Relaxed structures from a DFT study of C on Si's site near the interface of SiO2 on the polar faces of 4H-SiC

They can include metastable forms and reference structures, such as a clean host or a free molecule. Learned potentials proposed many of the starting structures, and made any amorphous part.

A periodic cell (C92H8O63Si119), relaxed in r2SCAN:
282
Lattice="11.0972 0 0 -0.4268 11.089 0 -0.8096 0.6209 25.9901" pbc="T T T"
C 4.082 4.62 0.468
C 4.976 1.612 0.596
C 3.167 7.624 0.615
C 8.252 9.069 0.639
C 10.856 0.132 0.742
C 7.968 1.052 0.744
C 1.898 2.387 0.73
C 0.964 5.308 0.704
C 6.156 6.869 0.667
C 2.328 10.57 0.724
C 10.012 3.068 0.779
C 7.043 3.898 0.77
C 9.174 6.09 0.798
C 0.177 8.305 0.776
C 5.306 9.813 0.765
Si 2.758 5.844 1.138
Si 3.651 2.885 1.188
Si 6.608 2.183 1.346
Si 5.745 5.135 1.275
Si 7.846 7.351 1.316
Si 4.876 8.085 1.316
Si 1.895 8.827 1.321
Si 9.972 9.519 1.339
Si 7.027 10.338 1.271
Si 4.044 11.044 1.339
Si 1.469 0.669 1.356
Si 0.612 3.585 1.365
Si 8.74 4.336 1.387
Si -0.227 6.599 1.415
Si 9.64 1.379 1.489
C 3.632 2.897 3.133
C 2.755 5.844 3.102
C 1.474 0.676 3.24
C 6.599 2.161 3.231
C 0.625 3.615 3.246
C 5.732 5.121 3.179
C 7.874 7.338 3.208
C 4.879 8.078 3.202
C 1.906 8.814 3.212
C 9.996 9.532 3.231
C 7.033 10.322 3.186
C 4.04 11.042 3.223
C 9.607 1.398 3.324
C 8.74 4.369 3.257
C -0.221 6.582 3.27
Si 3.191 1.184 3.842
Si 5.314 3.396 3.832
Si 2.35 4.127 3.802
Si 7.441 5.61 3.841
Si 4.45 6.347 3.81
Si 1.5 7.078 3.833
Si 6.591 8.581 3.829
Si 6.172 0.439 3.856
Si 0.217 1.903 3.911
Si 8.303 2.644 3.886
Si 10.452 4.853 3.881
Si 9.581 7.817 3.871
Si 3.608 9.314 3.852
Si 0.618 10.034 3.862
Si 8.728 10.761 3.89
C 5.316 3.391 5.737
C 2.35 4.131 5.722
C 7.446 5.608 5.737
C 4.457 6.352 5.719
C 1.498 7.081 5.735
C 6.592 8.575 5.731
C 6.172 0.427 5.75
C 3.188 1.181 5.75
C 0.206 1.905 5.788
C 8.301 2.641 5.768
C 10.449 4.859 5.762
C 9.587 7.818 5.759
C 3.61 9.313 5.751
C 0.623 10.038 5.763
C 8.727 10.764 5.773
Si 1.486 0.676 6.401
Si 9.584 1.405 6.387
Si 6.589 2.148 6.379
Si 3.617 2.901 6.384
Si 0.646 3.637 6.378
Si 8.732 4.372 6.371
Si 5.733 5.121 6.358
Si 2.767 5.852 6.377
Si -0.212 6.589 6.367
Si 7.868 7.338 6.362
Si 4.887 8.076 6.369
Si 1.91 8.807 6.385
Si 10.014 9.541 6.397
Si 7.018 10.287 6.396
Si 4.04 11.035 6.39
C 5.731 5.123 8.246
C -0.208 6.595 8.247
C 7.866 7.345 8.241
C 1.484 0.68 8.295
C 9.582 1.402 8.262
C 6.585 2.138 8.265
C 3.618 2.896 8.288
C 0.649 3.639 8.26
C 8.735 4.37 8.251
C 2.763 5.853 8.28
C 4.889 8.076 8.268
C 1.911 8.809 8.28
C 10.016 9.547 8.285
C 7.018 10.291 8.291
C 4.038 11.032 8.291
Si 6.997 3.87 8.847
Si 9.167 6.126 8.835
Si 7.879 0.93 8.926
Si 4.886 1.663 8.95
Si 1.914 2.411 8.933
Si 10.044 3.118 8.859
Si 4.038 4.619 8.925
Si 1.057 5.358 8.916
Si 6.167 6.843 8.897
Si 3.191 7.578 8.924
Si 0.203 8.313 8.911
Si 8.301 9.059 8.913
Si 5.312 9.796 8.932
Si 2.336 10.533 8.927
Si -0.659 11.278 8.918
C 10.055 3.107 10.723
C 6.988 3.861 10.701
C 9.166 6.131 10.685
C 7.883 0.935 10.84
C 1.912 2.42 10.844
C 4.041 4.62 10.836
C 1.055 5.354 10.828
C 6.168 6.843 10.798
C 3.195 7.581 10.835
C 0.2 8.309 10.807
C 8.301 9.059 10.812
C 5.313 9.797 10.841
C 2.332 10.535 10.821
C -0.662 11.287 10.814
C 4.884 1.661 10.885
Si 8.736 4.367 11.121
Si 1.477 0.686 11.436
Si 5.774 5.104 11.409
Si -0.252 6.573 11.414
Si 7.886 7.312 11.404
Si 1.902 8.813 11.449
Si 10.02 9.557 11.42
Si 9.593 1.438 11.475
Si 6.61 2.176 11.472
Si 3.604 2.912 11.522
Si 0.608 3.633 11.474
Si 2.767 5.855 11.47
Si 4.902 8.073 11.484
Si 7.024 10.293 11.462
Si 4.025 11.009 11.507
C 8.741 4.35 12.846
C 1.482 0.689 13.294
C 5.817 5.093 13.294
C -0.28 6.545 13.317
C 7.904 7.283 13.3
C 1.883 8.811 13.335
C 10.022 9.572 13.293
C 6.623 2.189 13.411
C 0.568 3.639 13.429
C 2.786 5.871 13.376
C 4.918 8.067 13.433
C 7.023 10.292 13.355
C 4.023 10.991 13.44
C 9.591 1.464 13.457
C 3.585 2.931 13.494
Si 7.641 5.45 13.823
Si 8.363 2.89 13.91
Si 10.199 4.803 13.875
Si 4.554 6.311 13.947
Si 1.425 7.082 13.924
Si 9.6 7.826 13.867
Si 0.621 10.064 13.933
Si 6.173 0.441 14.001
Si 3.163 1.156 14.009
Si 0.234 1.888 14.036
Si 5.351 3.425 13.993
Si 6.664 8.536 13.984
Si 8.733 10.789 13.963
Si 2.247 4.211 14.066
Si 3.56 9.226 14.087
C 8.723 4.419 15.173
H 1.273 7.146 15.373
O 9.54 7.946 15.499
O 6.064 0.459 15.623
O 2.962 1.028 15.644
O 5.513 3.641 15.63
O 4.779 6.179 15.582
O 6.985 8.56 15.619
O 0.669 10.239 15.583
O 8.729 10.516 15.594
O 0.455 1.696 15.68
O 1.992 4.52 15.683
O 3.347 8.947 15.721
Si 8.484 9.003 16.152
Si 1.516 0.581 16.28
H 8.709 4.449 16.26
Si 5.178 4.933 16.551
Si 2.389 5.157 17.127
Si 6.245 0.723 17.192
O 2.432 6.777 17.167
Si 3.073 8.276 17.195
O 7.52 1.7 17.373
O 3.869 4.59 17.439
O 6.265 5.316 17.683
O 8.752 8.926 17.719
O 4.929 1.436 17.838
O 1.664 0.449 17.897
O 4.509 8.21 17.934
O 6.091 10.371 17.889
O 9.974 1.407 18.222
O 2.081 9.143 18.151
O 1.482 4.57 18.341
Si 8.551 2.086 18.549
O 8.699 3.709 18.627
H -0.352 1.738 18.694
O 8.945 6.438 18.736
Si 5.6 9.081 18.738
Si 8.411 7.96 18.961
Si 1.539 10.385 19.047
O 6.8 8.062 19.116
Si 4.556 2.236 19.203
O 2.974 2.583 19.294
Si 5.859 5.086 19.278
O 5.445 3.539 19.427
Si 8.673 5.05 19.544
Si 1.856 3.683 19.657
H 4.817 5.992 19.748
O 0.119 10.161 19.799
O 7.921 1.445 19.916
O 4.985 9.646 20.115
O 0.475 2.962 20.174
O 7.198 5.248 20.178
O 9.142 8.561 20.256
O 2.624 10.688 20.26
O 4.979 1.27 20.42
O 9.762 4.83 20.714
Si 4.184 10.854 20.813
O 2.392 4.611 20.891
Si 10.079 9.719 20.869
Si -0.569 3.535 21.322
O 9.099 10.929 21.349
Si 8.494 1.11 21.392
O 9.461 2.399 21.732
O 1.023 6.645 21.792
O -0.245 9.028 22.123
Si 1.619 5.187 22.2
O 7.202 0.914 22.388
O 4.759 10.76 22.372
O 0.39 4.134 22.508
Si 0.166 7.614 22.77
C 5.631 11.553 23.138
O 9.917 6.793 23.186
O 2.543 5.394 23.512
O 5.375 1.549 23.637
O 8.773 4.481 24.095
O 1.115 7.854 24.067
O 4.262 3.656 24.201
O 3.896 8.156 24.239
O 6.601 8.367 24.228
O 6.062 10.813 24.219
O 2.754 1.521 24.292
O 9.765 2.092 24.316
O 5.101 6.002 24.273
O 2.327 10.074 24.288
O 8.654 10.483 24.286
O 0.006 11.32 24.307
Si 9.537 5.892 24.463
Si 3.74 5.119 24.577
Si 4.22 2.131 24.664
Si 5.302 7.535 24.786
Si 2.411 8.533 24.757
Si 7.238 9.8 24.756
Si 10.058 0.594 24.868
Si 1.519 11.327 24.866
Si 8.771 3.15 25.048
O 7.432 2.155 25.333
O -0.144 5.672 25.271
O 8.491 6.786 25.333
H 0.995 3.018 25.624
H 6.27 4.503 25.666
H -0.651 8.872 25.67
H 4.466 10.442 25.661

A periodic cell (C92H8O63Si119), relaxed in r2SCAN:
282
Lattice="11.0972 0 0 -0.4268 11.089 0 -0.8096 0.6209 25.9901" pbc="T T T"
C 4.052 4.603 0.495
C 3.148 7.622 0.641
C 7.924 1.052 0.744
C 4.893 1.615 0.705
C 0.937 5.3 0.717
C 6.132 6.859 0.693
C 8.247 9.03 0.711
C 10.813 0.117 0.757
C 1.855 2.382 0.766
C 9.98 3.055 0.783
C 7.006 3.887 0.785
C 9.149 6.074 0.803
C 0.154 8.29 0.797
C 5.261 9.804 0.82
C 2.279 10.552 0.766
Si 2.729 5.838 1.153
Si 3.588 2.896 1.266
Si 5.714 5.122 1.3
Si 6.998 10.329 1.29
Si 1.424 0.662 1.385
Si 6.571 2.179 1.376
Si 0.573 3.58 1.384
Si 8.711 4.321 1.391
Si -0.253 6.584 1.43
Si 7.826 7.317 1.362
Si 4.847 8.069 1.359
Si 1.865 8.809 1.354
Si 9.963 9.504 1.381
Si 3.986 11.024 1.403
Si 9.602 1.373 1.494
C 2.73 5.833 3.114
C 6.57 2.149 3.248
C 3.596 2.894 3.176
C 5.707 5.108 3.195
C 7.852 7.319 3.235
C 4.857 8.061 3.23
C 1.882 8.799 3.235
C 7.009 10.309 3.196
C 1.443 0.665 3.26
C 9.577 1.387 3.326
C 0.595 3.607 3.259
C 8.714 4.358 3.259
C -0.246 6.57 3.28
C 9.978 9.52 3.255
C 4.006 11.027 3.263
Si 2.316 4.123 3.827
Si 4.426 6.331 3.831
Si 1.476 7.064 3.849
Si 6.57 8.566 3.848
Si 6.148 0.426 3.875
Si 3.158 1.174 3.872
Si 0.187 1.894 3.923
Si 8.279 2.633 3.896
Si 5.288 3.386 3.855
Si 10.424 4.843 3.892
Si 7.417 5.592 3.86
Si 9.562 7.802 3.889
Si 3.583 9.296 3.881
Si 0.598 10.023 3.886
Si 8.706 10.75 3.902
C 5.299 3.378 5.746
C 2.329 4.123 5.732
C 7.428 5.593 5.744
C 4.44 6.337 5.729
C 1.481 7.067 5.741
C 6.577 8.562 5.738
C 6.157 0.414 5.757
C 3.17 1.17 5.764
C 0.187 1.895 5.791
C 8.284 2.63 5.769
C 10.429 4.848 5.766
C 9.572 7.804 5.766
C 3.594 9.298 5.765
C 0.609 10.026 5.773
C 8.711 10.752 5.776
Si 1.468 0.665 6.408
Si 9.567 1.393 6.389
Si 6.574 2.136 6.385
Si 3.6 2.891 6.393
Si 0.627 3.627 6.383
Si 8.716 4.36 6.377
Si 5.718 5.108 6.369
Si 2.75 5.84 6.387
Si -0.228 6.576 6.374
Si 7.854 7.324 6.369
Si 4.873 8.061 6.38
Si 1.895 8.792 6.394
Si 9.999 9.528 6.403
Si 7.004 10.274 6.402
Si 4.025 11.022 6.399
C 8.726 4.358 8.247
C 5.723 5.11 8.245
C -0.215 6.582 8.244
C 7.859 7.329 8.237
C 1.475 0.668 8.289
C 9.571 1.391 8.254
C 6.576 2.126 8.26
C 3.61 2.886 8.283
C 0.64 3.629 8.254
C 2.757 5.841 8.278
C 4.884 8.061 8.267
C 1.904 8.793 8.277
C 10.008 9.532 8.28
C 7.011 10.277 8.285
C 4.032 11.019 8.287
Si 6.99 3.856 8.845
Si 9.162 6.113 8.833
Si 7.87 0.915 8.918
Si 4.879 1.651 8.947
Si 1.907 2.402 8.923
Si 10.036 3.106 8.852
Si 4.031 4.608 8.925
Si 1.052 5.349 8.913
Si 6.163 6.828 8.896
Si 3.187 7.564 8.925
Si 0.198 8.3 8.908
Si 8.294 9.044 8.907
Si 5.307 9.781 8.929
Si 2.331 10.519 8.918
Si -0.668 11.265 8.907
C 10.055 3.096 10.706
C 6.989 3.845 10.69
C 9.172 6.119 10.678
C 7.879 0.918 10.819
C 1.91 2.413 10.817
C 4.042 4.61 10.826
C 1.062 5.349 10.814
C 6.173 6.825 10.786
C 3.202 7.567 10.825
C 0.205 8.296 10.795
C 8.3 9.042 10.794
C 5.316 9.779 10.827
C 2.336 10.52 10.797
C -0.665 11.274 10.788
C 4.881 1.651 10.869
Si 8.737 4.354 11.109
Si 1.481 0.674 11.392
Si 9.587 1.424 11.447
Si 0.611 3.632 11.447
Si 5.777 5.089 11.4
Si -0.244 6.562 11.409
Si 7.889 7.295 11.395
Si 1.912 8.799 11.436
Si 10.018 9.542 11.394
Si 7.026 10.276 11.448
Si 6.611 2.158 11.459
Si 3.599 2.904 11.507
Si 2.775 5.847 11.47
Si 4.913 8.054 11.476
Si 4.03 10.995 11.486
C 8.748 4.338 12.83
C 1.492 0.678 13.231
C 5.828 5.069 13.274
C -0.261 6.535 13.308
C 7.916 7.264 13.284
C 1.907 8.801 13.316
C 10.028 9.556 13.251
C 7.035 10.274 13.33
C 9.591 1.451 13.409
C 6.631 2.165 13.385
C 0.576 3.644 13.381
C 2.803 5.868 13.373
C 4.943 8.044 13.41
C 4.037 10.978 13.398
C 3.581 2.926 13.463
Si 7.646 5.433 13.808
Si 9.613 7.813 13.842
Si 0.24 1.891 13.918
Si 8.365 2.877 13.887
Si 10.206 4.795 13.855
Si 1.444 7.08 13.928
Si 0.629 10.05 13.865
Si 8.745 10.773 13.93
Si 6.182 0.417 13.985
Si 3.176 1.145 13.953
Si 5.353 3.397 13.959
Si 4.582 6.289 13.955
Si 6.683 8.52 13.972
Si 2.242 4.218 14.068
Si 3.6 9.214 14.062
C 8.735 4.406 15.153
H 1.304 7.174 15.379
O 9.562 7.94 15.466
O 0.649 10.242 15.495
O 6.06 0.382 15.595
O 2.963 1.015 15.575
O 0.47 1.737 15.552
O 5.507 3.562 15.582
O 4.861 6.125 15.576
O 7.014 8.548 15.601
O 8.751 10.509 15.557
O 1.93 4.593 15.662
O 3.5 8.923 15.683
Si 8.512 8.998 16.133
Si 1.499 0.587 16.159
H 8.717 4.454 16.239
Si 5.181 4.83 16.538
H 10.472 1.953 16.794
Si 2.41 5.205 17.118
Si 6.271 0.707 17.163
O 7.419 1.85 17.214
O 2.603 6.824 17.172
Si 3.209 8.346 17.198
O 3.831 4.502 17.343
O 10.048 1.643 17.605
O 1.465 0.527 17.736
O 6.24 5.105 17.707
O 8.842 8.907 17.681
O 4.925 1.156 17.888
O 2.142 9.278 17.945
O 6.352 10.397 17.854
O 4.575 8.412 18.081
Si 8.675 2.195 18.169
O 1.503 4.675 18.351
O 8.785 3.786 18.455
O 8.904 6.424 18.772
Si 5.791 9.198 18.791
Si 1.723 10.593 18.814
Si 8.522 7.978 18.958
O 6.926 8.105 19.155
Si 4.32 1.719 19.337
O 2.921 2.603 19.298
O 5.326 3.148 19.301
Si 5.759 4.667 19.262
O 8.422 1.348 19.523
Si 8.605 5.005 19.502
Si 1.849 3.707 19.632
O 2.925 11.312 19.55
H 4.745 5.609 19.749
O 0.548 10.072 19.812
O 0.438 3.053 20.134
O 7.122 4.954 20.129
O 9.388 8.601 20.163
O 5.459 9.85 20.25
O 5.158 1.29 20.749
O 9.669 4.841 20.715
Si -0.676 9.691 20.758
O 2.392 4.593 20.915
Si 8.891 1.043 21.016
O 9.603 11.014 21.177
Si 5.603 11.144 21.166
Si -0.588 3.581 21.272
O 9.48 2.4 21.682
O 7.091 11.561 21.701
O 1.064 6.624 21.837
O -0.101 9.012 22.12
Si 1.611 5.142 22.206
O 0.336 4.151 22.509
O 5.032 10.57 22.679
Si 0.209 7.6 22.787
O 9.927 6.826 23.209
O 2.514 5.309 23.554
C 5.251 11.252 23.726
O 5.019 1.223 23.957
O 8.747 4.495 24.112
O 1.125 7.853 24.115
O 6.54 8.4 24.239
O 9.705 2.067 24.322
O 4.294 3.612 24.263
O 5.054 6 24.294
O 3.891 8.203 24.272
O 2.336 10.123 24.339
O 8.606 10.452 24.301
O -0.061 11.241 24.338
O 2.54 1.619 24.419
Si 9.522 5.906 24.463
Si 3.715 5.088 24.604
O 6.129 10.91 24.575
Si 5.263 7.525 24.82
Si 2.399 8.56 24.789
Si 3.99 2.176 24.864
Si 7.291 9.701 24.875
Si 1.433 11.317 24.917
Si 9.579 11.667 24.882
Si 8.735 3.154 25.047
O 7.362 2.191 25.331
O -0.172 5.667 25.288
O 8.469 6.809 25.336
H 0.968 3.024 25.661
H 6.23 4.484 25.682
H -0.667 8.867 25.691
H 4.338 10.4 25.73

A periodic cell (C92H8O63Si119, charge -1, net moment 1 μB), relaxed in r2SCAN:
282
Lattice="11.0972 0 0 -0.4268 11.089 0 -0.8096 0.6209 25.9901" pbc="T T T"
C 4.134 4.471 0.39
C 9.989 2.942 0.61
C 3.212 7.52 0.608
C 1.922 2.283 0.726
C 1.012 5.219 0.692
C 6.204 6.755 0.657
C 8.316 8.957 0.732
C 10.48 11.099 0.738
C 4.955 1.551 0.78
C 7.066 3.756 0.754
C 9.216 5.974 0.765
C 0.226 8.202 0.798
C 5.349 9.707 0.803
C 2.381 10.475 0.758
C 7.907 0.807 1.032
Si 2.816 5.722 1.099
Si 3.701 2.753 1.198
Si 5.773 4.998 1.233
Si 6.573 2.036 1.34
Si 0.616 3.47 1.29
Si 8.756 4.21 1.32
Si 7.893 7.232 1.325
Si 4.917 7.984 1.317
Si 1.945 8.735 1.327
Si 1.511 0.572 1.362
Si 9.628 1.259 1.38
Si -0.188 6.496 1.409
Si 10.027 9.416 1.383
Si 7.037 10.175 1.407
Si 4.103 11.003 1.362
C 2.781 5.748 3.084
C 1.5 0.587 3.246
C 3.625 2.828 3.168
C 0.624 3.526 3.195
C 8.764 4.266 3.213
C 5.75 5.019 3.156
C 7.899 7.23 3.218
C 4.904 7.974 3.21
C 1.936 8.723 3.22
C 9.631 1.31 3.269
C 6.629 2.071 3.271
C -0.203 6.491 3.264
C 10.031 9.444 3.26
C 7.044 10.178 3.289
C 4.063 10.933 3.267
Si 3.219 1.102 3.842
Si 5.326 3.298 3.824
Si 2.354 4.039 3.785
Si 7.461 5.5 3.815
Si 4.472 6.245 3.795
Si 1.525 6.988 3.815
Si 6.189 0.35 3.879
Si 0.228 1.816 3.876
Si 8.324 2.547 3.865
Si 10.462 4.76 3.851
Si 9.602 7.726 3.872
Si 6.607 8.46 3.866
Si 3.637 9.223 3.862
Si 0.651 9.951 3.867
Si 8.75 10.679 3.888
C 5.327 3.322 5.74
C 2.347 4.067 5.716
C 10.458 4.788 5.744
C 7.46 5.527 5.725
C 4.468 6.273 5.715
C 1.509 7.01 5.727
C 6.187 0.354 5.774
C 3.202 1.111 5.757
C 0.218 1.838 5.77
C 8.325 2.571 5.762
C 9.599 7.746 5.761
C 6.603 8.484 5.76
C 3.626 9.232 5.766
C 0.643 9.968 5.769
C 8.747 10.7 5.777
Si 5.745 5.049 6.347
Si 1.5 0.614 6.388
Si 9.6 1.342 6.376
Si 6.605 2.083 6.366
Si 3.625 2.837 6.368
Si 0.652 3.572 6.361
Si 8.746 4.3 6.356
Si 2.774 5.782 6.363
Si -0.201 6.519 6.352
Si 7.882 7.257 6.36
Si 4.896 7.997 6.374
Si 1.925 8.737 6.38
Si 10.029 9.475 6.389
Si 7.033 10.216 6.392
Si 4.052 10.966 6.387
C 8.742 4.323 8.245
C 5.74 5.076 8.242
C -0.202 6.545 8.24
C 7.876 7.29 8.243
C 1.489 0.632 8.29
C 9.589 1.354 8.257
C 6.594 2.093 8.26
C 3.623 2.85 8.28
C 0.652 3.591 8.25
C 2.769 5.805 8.273
C 4.895 8.023 8.275
C 1.915 8.758 8.28
C 10.022 9.495 8.283
C 7.027 10.239 8.291
C 4.044 10.983 8.292
Si 10.047 3.074 8.845
Si 7.003 3.824 8.837
Si 9.175 6.079 8.829
Si 7.882 0.884 8.912
Si 4.892 1.62 8.936
Si 1.92 2.369 8.915
Si 4.043 4.575 8.91
Si 1.061 5.315 8.901
Si 6.175 6.797 8.891
Si 3.195 7.532 8.915
Si 0.209 8.266 8.904
Si 8.307 9.01 8.906
Si 5.318 9.751 8.924
Si 2.343 10.489 8.917
Si -0.655 11.23 8.905
C 10.052 3.082 10.711
C 6.989 3.834 10.695
C 9.169 6.107 10.685
C 7.877 0.908 10.828
C 1.913 2.399 10.827
C 4.041 4.597 10.825
C 1.052 5.336 10.818
C 6.171 6.818 10.795
C 3.193 7.557 10.826
C 0.2 8.283 10.807
C 8.298 9.031 10.809
C 5.312 9.773 10.836
C 2.337 10.511 10.815
C -0.665 11.256 10.802
C 4.884 1.639 10.88
Si 8.736 4.342 11.111
Si 1.476 0.665 11.405
Si 9.585 1.411 11.447
Si 0.607 3.618 11.444
Si 5.774 5.083 11.393
Si -0.256 6.555 11.416
Si 7.886 7.288 11.403
Si 1.904 8.792 11.439
Si 10.013 9.529 11.411
Si 6.608 2.152 11.464
Si 3.604 2.893 11.505
Si 2.766 5.836 11.45
Si 4.899 8.053 11.466
Si 7.02 10.271 11.453
Si 4.03 10.991 11.502
C 8.736 4.345 12.837
C 1.473 0.688 13.256
C 5.812 5.092 13.276
C -0.293 6.548 13.335
C 7.895 7.276 13.309
C 1.883 8.812 13.331
C 10.007 9.558 13.288
C 7.013 10.288 13.347
C 9.573 1.453 13.415
C 6.617 2.186 13.412
C 0.563 3.645 13.386
C 2.78 5.872 13.355
C 4.905 8.069 13.409
C 4.026 10.998 13.448
C 3.582 2.934 13.488
Si 7.634 5.442 13.813
Si 8.359 2.882 13.894
Si 10.195 4.797 13.863
Si 4.548 6.318 13.917
Si 1.422 7.084 13.914
Si 9.58 7.829 13.904
Si 0.604 10.065 13.892
Si 6.178 0.444 14.024
Si 3.148 1.161 13.982
Si 0.208 1.901 13.951
Si 5.351 3.436 13.986
Si 2.236 4.217 14.036
Si 6.642 8.535 13.967
Si 8.723 10.784 13.95
Si 3.563 9.239 14.079
C 8.724 4.403 15.163
H 1.279 7.166 15.364
O 9.472 7.977 15.546
O 0.606 10.273 15.532
O 2.898 1.048 15.61
O 0.38 1.76 15.59
O 5.553 3.707 15.615
O 1.959 4.581 15.641
O 4.786 6.227 15.552
O 6.913 8.583 15.607
O 8.694 10.53 15.585
O 6.14 0.474 15.661
O 3.401 9.016 15.726
Si 1.416 0.643 16.175
Si 8.392 9.036 16.172
H 8.711 4.432 16.251
Si 5.181 4.991 16.528
Si 2.387 5.265 17.053
O 2.506 6.874 17.118
Si 6.132 0.901 17.216
Si 3.005 8.418 17.201
O 3.842 4.633 17.37
O 4.816 1.806 17.548
O 7.42 1.832 17.513
O 6.21 5.439 17.696
O 1.425 0.589 17.779
O 8.492 9.047 17.762
O 1.817 9.237 17.943
O 9.91 1.677 18.146
O 5.76 10.652 18.133
O 4.267 8.513 18.206
O 1.444 4.774 18.271
H -0.386 2.005 18.563
Si 8.496 2.275 18.623
O 8.578 3.91 18.713
Si 1.275 10.472 18.836
O 8.68 6.679 18.854
Si 4.442 2.458 18.984
Si 8.141 8.202 19.092
Si 5.303 9.409 19.073
O 2.853 2.722 19.161
Si 5.748 5.26 19.286
O 5.283 3.736 19.439
O 6.552 8.408 19.375
Si 1.821 3.881 19.574
Si 8.528 5.254 19.629
O -0.104 10.134 19.587
H 4.716 6.213 19.677
O 4.959 1.352 20.015
O 8.039 1.613 20.047
O 2.32 10.933 19.968
O 0.416 3.244 20.096
O 7.041 5.386 20.262
O 8.902 8.803 20.371
O 4.646 9.953 20.487
O 9.688 5.087 20.743
Si 3.7 11.289 20.741
O 2.455 4.764 20.793
Si 10.043 9.829 20.854
Si -0.539 3.833 21.299
O 9.333 11.17 21.413
Si 8.735 1.335 21.481
O 1.148 6.814 21.747
O 9.598 2.664 21.796
O -0.179 9.109 22.007
O 3.724 0.936 22.136
Si 1.745 5.356 22.137
O 0.478 4.364 22.446
O 7.568 1.051 22.576
Si 0.238 7.736 22.73
O 10.004 6.907 23.166
O 2.673 5.476 23.441
Si 4.103 1.858 23.473
O 5.609 1.31 23.64
O 4.204 3.482 23.695
C 6.948 1.289 23.813
O 9.091 4.484 23.91
O 1.152 7.98 24.036
O 3.928 8.004 24.207
O 9.821 1.879 24.294
O 5.212 5.884 24.252
O 6.511 8.55 24.262
O 8.915 10.171 24.337
O 0.153 11.195 24.321
O 2.799 1.511 24.364
O 7.367 2.508 24.371
Si 3.854 4.92 24.434
Si 9.66 5.934 24.408
O 2.553 10.06 24.359
O 6.739 11.303 24.669
Si 8.872 3.115 24.771
Si 5.349 7.455 24.783
Si 2.498 8.496 24.769
Si 7.402 9.805 24.887
Si 1.654 11.269 24.921
Si 9.769 11.495 24.881
O -0.046 5.739 25.236
O 8.494 6.678 25.281
H 1.07 2.883 25.618
H 6.284 4.317 25.652
H -0.615 8.795 25.693
H 4.567 10.405 25.701
